According to PBEsol on HSE06 geometries, the zinc–sodium complex (Zn_Si–Na_i) in silicon-I (charge 0, spin 1/2, about Cs symmetry, nucleus: Si with 4 Si at 2.35 to 2.36 Å, 6.05 Å from the atom with the most spin, mean of 2 alike) (remark: probably depends on the cell's size) has a net spin on the atom (in its Voronoi cell) of 0.022 electrons.
According to PBEsol on HSE06 geometries, the gallium–vacancy complex (Ga_Si–V_C) in 4H-silicon carbide (4H polytype, charge 0, spin 1/2, on the hexagonal site of Si and the quasi-cubic site of C, about Cs symmetry, nucleus: Si with 4 C at 1.88 to 1.89 Å, 3.03 Å from the atom with the most spin, mean of 2 alike) has a net spin on the atom (in its Voronoi cell) of 0.019 electrons.
According to r2SCAN on HSE06 geometries, the barium–barium complex (Ba_Hf–Ba_Hf) in monoclinic hafnium oxide (P21/c, monoclinic) (charge -1, spin 1/2, about C1 symmetry, nucleus: Hf with 7 O at 2.03 to 2.23 Å, 6.57 Å from the atom with the most spin) (remark: this charge is never the stable one) has a net spin on the atom (in its Voronoi cell) of 0.001 electrons.